Computed values

We ran r2SCAN+rVV10 on the band of the bend of CH bonded to two C (the 5th highest in wavenumber of 6 such; 3 modes per cell) at the reacting site after the step RuCp2 → Ru(C5H5)* + C5H5* on uncovered (111) face of aluminum (1.1 nm² surface cell) (remark: such values missed their lab check in r2SCAN+rVV10; the product may have lower forms) and found that its harmonic wavenumber of the band's lowest mode is 838 cm-1 and its harmonic wavenumber of the band's highest mode is 877 cm-1. When the band of the rock of CH3 bonded to Si (mixed with the antisymmetric Si-C stretch of CH3 bonded to Si; the 3rd highest in wavenumber of 3 such; 2 modes per cell) at the reacting site after the step SiMe3(NMe2) → SiMe3* + NMe2* on uncovered (111) face of silver (1.2 nm² surface cell) is calculated with r2SCAN+rVV10 (remark: such values missed their lab check in r2SCAN+rVV10; the product may have lower forms), the harmonic wavenumber of the band's lowest mode is 674 cm-1 and the harmonic wavenumber of the band's highest mode is 679 cm-1. We ran r2SCAN+rVV10 on the band of the Si-O stretch of OH bonded to Si (mixed with the motion of the slab's own bonds; bend of OH bonded to Si; the higher in wavenumber of 2 such; 2 modes per cell) at the reacting site before the step O-MoCl4* + SiH4 → O-MoHCl3* + SiH3Cl (earlier: MoCl5 binds at O-H and loses Cl as HCl) on hydroxylated α-cristobalite SiO2(101) (single silanols, 4.9 OH/nm²) (1.6 nm² surface cell) (remark: such values missed their lab check in r2SCAN+rVV10) and found that its harmonic wavenumber of the band's lowest mode is 963 cm-1 and its harmonic wavenumber of the band's highest mode is 969 cm-1. We ran r2SCAN+rVV10 on the band of the symmetric C-H stretch of CH3 bonded to N (6 modes per cell) at the reacting site after the step Ti(NMe2)4 → Ti(NMe2)3* + NMe2* on (2×2)-O/Ru(0001), 0.25 ML in hcp hollow sites (1.0 nm² surface cell) (remark: such values missed their lab check in r2SCAN+rVV10; the product may have lower forms) and found that its harmonic wavenumber of the band's lowest mode is 2913 cm-1 and its harmonic wavenumber of the band's highest mode is 2946 cm-1. We ran r2SCAN+rVV10 on the band of the rock of CH3 bonded to N (mixed with the antisymmetric N-C stretch of CH3 bonded to N; the 3rd highest in wavenumber of 3 such; 6 modes per cell) at the reacting site after the step Si-H* + Hf(NMe2)4 → Si-Hf(NMe2)3* + HNMe2 on 4H-SiC(0001), with one H on each top Si atom (1.0 nm² cell) (remark: the product may have lower forms) and found that its harmonic wavenumber of the band's lowest mode is 1070 cm-1 and its harmonic wavenumber of the band's highest mode is 1094 cm-1. When the band of the Ga-O stretch of OH bonded to Ga (mixed with the bend of OH bonded to two Zn; the lower in wavenumber of 2 such; 2 modes per cell) at the reacting site before the step O-H* + HfCl4 → O-HfCl3* + HCl on a-InGaZnO4 surface at a coverage of 6.9 OH/nm² (1.2 nm² surface cell) is calculated with r2SCAN+rVV10 (remark: such values missed their lab check in r2SCAN+rVV10; one small patch, and a learned potential made the glass), the harmonic wavenumber of the band's lowest mode is 616 cm-1, the harmonic wavenumber of the band's highest mode is 635 cm-1, the harmonic wavenumber (as seen by a field normal to the surface) is 623 cm-1 and the harmonic wavenumber (as seen by a field parallel to the surface) is 616 cm-1. We ran r2SCAN+rVV10 on the band of the umbrella of CH3 bonded to Si (3 modes per cell) at the reacting site after the step SiMe3(NMe2) → SiMe3* + NMe2* on uncovered (111) face of gold (1.2 nm² surface cell) (remark: such values missed their lab check in r2SCAN+rVV10; the real surface's full reconstruction is left out; the product may have lower forms) and found that its harmonic wavenumber of the band's lowest mode is 1241 cm-1 and its harmonic wavenumber of the band's highest mode is 1254 cm-1. We ran r2SCAN+rVV10 on the band of the bend of CH bonded to two C and Rh (mixed with the bend of CH bonded to two C and Ru; the 6th highest in wavenumber of 6 such; 4 modes per cell) at the reacting site after the step RuCp2 → Ru(C5H5)* + C5H5* on bare Rh(111) (1.0 nm² cell) (remark: such values missed their lab check in r2SCAN+rVV10; the product may have lower forms) and found that its harmonic wavenumber of the band's lowest mode is 751 cm-1 and its harmonic wavenumber of the band's highest mode is 791 cm-1. When the band of the bend of OH bonded to two Al (the 3rd highest in wavenumber of 4 such; 2 modes per cell) at the reacting site before the step Ru(chd)(CO)3 → Ru(chd)(CO)2* + CO (chd = 1,3-cyclohexadiene) on hydroxylated α-Al2O3(0001) surface with 15.3 bridging OH groups per nm² (1.4 nm² surface cell) is calculated with r2SCAN+rVV10 (remark: such values missed their lab check in r2SCAN+rVV10; less sure, as it couples to atoms that were held), the harmonic wavenumber of the band's lowest mode is 807 cm-1 and the harmonic wavenumber of the band's highest mode is 813 cm-1. We ran r2SCAN+rVV10 on the band of the bend of CH bonded to two C and Ir (mixed with the C-C stretch of CH bonded to two C and Ir; the 3rd highest in wavenumber of 6 such; 2 modes per cell) at the reacting site after the step RuCp2 → Ru(C5H5)* + C5H5* on Ir(111), with a quarter layer of O in fcc hollows (2×2) (1.0 nm² cell) (remark: such values missed their lab check in r2SCAN+rVV10; the product may have lower forms) and found that its harmonic wavenumber of the band's lowest mode is 1251 cm-1 and its harmonic wavenumber of the band's highest mode is 1274 cm-1. We ran r2SCAN+rVV10 on the band of the symmetric N-C stretch of CH3 bonded to N (3 modes per cell) at the reacting site after the step O-H* + Hf(NMe2)4 → O-Hf(NMe2)3* + HNMe2 on Si0.5Ge0.5(100) with every dimer's Si capped by OH and its Ge by H, the OH groups on alternate sides of the row (1.2 nm² surface cell) (remark: one random arrangement of the alloy; the product may have lower forms) and found that its harmonic wavenumber of the band's lowest mode is 958 cm-1 and its harmonic wavenumber of the band's highest mode is 963 cm-1. When the band of the symmetric N-C stretch of CH3 bonded to N (3 modes per cell) at the reacting site after the step S-H* + Hf(NMe2)4 → S-Hf(NMe2)3* + HNMe2 on Ge(100)-(2×1), with one SH and one H on each dimer, and every SH on the same side of the row (1.3 nm² cell) is calculated with r2SCAN+rVV10 (remark: the product may have lower forms), the harmonic wavenumber of the band's lowest mode is 962 cm-1, the harmonic wavenumber of the band's highest mode is 979 cm-1, the harmonic wavenumber (as seen by a field normal to the surface) is 969 cm-1 and the harmonic wavenumber (as seen by a field parallel to the surface) is 964 cm-1. When the band of the bend of OH bonded to Si (mixed with the Si-O stretch of OH bonded to Si; 3 modes per cell) at the reacting site before the step O-H* + HfCl4 → O-HfCl3* + HCl on Si(100)-(2×1), with one OH and one H on each dimer, and every OH on the same side of the row (1.2 nm² cell) is calculated with r2SCAN+rVV10, the harmonic wavenumber of the band's lowest mode is 892 cm-1 and the harmonic wavenumber of the band's highest mode is 911 cm-1. We ran r2SCAN+rVV10 on the band of the Si-N stretch of NH2 bonded to Hf and Si (mixed with the motion of the slab's own bonds; 5 modes per cell) at the reacting site before the step N-HfCl3* + NH3 → N-HfCl2(NH2)* + HCl (earlier: HfCl4 binds at N-H and loses Cl as HCl) on β-Si3N4(0001) functionalized with NH2 at 6.0/nm² and NH at 6.0/nm² (1.5 nm² surface cell) (remark: such values missed their lab check in r2SCAN+rVV10) and found that its harmonic wavenumber of the band's lowest mode is 770 cm-1, its harmonic wavenumber of the band's highest mode is 841 cm-1, its harmonic wavenumber (as seen by a field normal to the surface) is 830 cm-1 and its harmonic wavenumber (as seen by a field parallel to the surface) is 784 cm-1. We ran r2SCAN+rVV10 on the band of the antisymmetric Hf-O stretch of OH bonded to two Hf (mixed with the bend of OH bonded to two Hf; symmetric Hf-O stretch of OH bonded to two Hf; 2 modes per cell) at the reacting site after the step O-H* + O-HfCl3* → (O)2HfCl2* + HCl (earlier: HfCl4 binds at O-H and loses Cl as HCl) on a-HfO2 surface at a coverage of 6.7 OH/nm² (1.2 nm² surface cell) (remark: such values missed their lab check in r2SCAN+rVV10; one small patch, and a learned potential made the glass; the product may have lower forms; less sure, as it couples to atoms that were held) and found that its harmonic wavenumber of the band's lowest mode is 491 cm-1 and its harmonic wavenumber of the band's highest mode is 524 cm-1. We ran r2SCAN+rVV10 on the band of the umbrella of CH3 bonded to Si (3 modes per cell) at the reacting site after the step O-H* + SiMe3(NMe2) → O-SiMe3* + HNMe2 on OH/H-terminated GaAs(110) (one OH on each surface Ga, one H on each surface As) (1.4 nm² surface cell) (remark: the product may have lower forms) and found that its harmonic wavenumber of the band's lowest mode is 1248 cm-1, its harmonic wavenumber of the band's highest mode is 1265 cm-1, its harmonic wavenumber (as seen by a field normal to the surface) is 1262 cm-1 and its harmonic wavenumber (as seen by a field parallel to the surface) is 1254 cm-1.